Simulation summary

Compound	Symmetry	System	Functional	Remark	Result
rhombohedral Sn3ZnO4	#160	-	DFT-LDA	doubtful: the k-points may have missed a band edge, or a crossing of bands	hole mass (harmonic mean over directions) 1.329 m_e
ordered SnS0.5Se0.5	-	ultrathin sheet	DFT (PBE)	-	hole mass (harmonic mean over directions) 0.337 m_e; mean in-plane Young's modulus of the sheet 25.84 N/m
Y3TaO7	Cmcm	-1% biaxial strain in the (001) plane	DFT (PBE)	-	hole mass (harmonic mean over directions) 1.742 m_e; energy relative to the unstrained cell 2.569 meV/atom; mean in-plane stress, positive in tension -2.866 GPa
cubic KCl	#225	at 3 GPa	DFT-LDA	-	hole mass (harmonic mean over directions) 1.187 m_e
θ-Al2O3	C2/m	-	PBE+D3	-	hole mass (harmonic mean over directions) 3.924 m_e
Mg2CdCaSe4	Cm	+3% biaxial strain in the (001) plane	DFT (PBEsol)	-	hole mass (harmonic mean over directions) 0.684 m_e; energy relative to the unstrained cell 7.097 meV/atom; mean in-plane stress, positive in tension 1.326 GPa
rhombohedral ordered Mg0.5Cd0.5S	#166	-0.8% uniaxial strain along [11-20]	DFT (PBE)	doubtful	hole mass (harmonic mean over directions) 0.762 m_e
PbCl2-type CaF2	-	-2% uniaxial strain along [010]	DFT (PBEsol)	-	hole mass (harmonic mean over directions) 2.132 m_e; energy relative to the unstrained cell 1.769 meV/atom; uniaxial stress, positive in tension -2.029 GPa
trigonal ordered Mg0.5Zn0.5Te	#156	-	DFT (PBEsol)	-	hole mass (harmonic mean over directions) 0.320 m_e
Li6O2ClBr	P4/mmm	+2% biaxial strain in the (001) plane	TPSS	doubtful	hole mass (harmonic mean over directions) 1.182 m_e
CsCu3S2	P-3m1	-3% uniaxial strain along [1-100]	r2SCAN+D3(BJ)	-	hole mass (harmonic mean over directions) 0.707 m_e
SnGe2N4	Pm	-2.25% uniaxial strain along [100]	DFT (PBE)	doubtful	hole mass (harmonic mean over directions) 2.358 m_e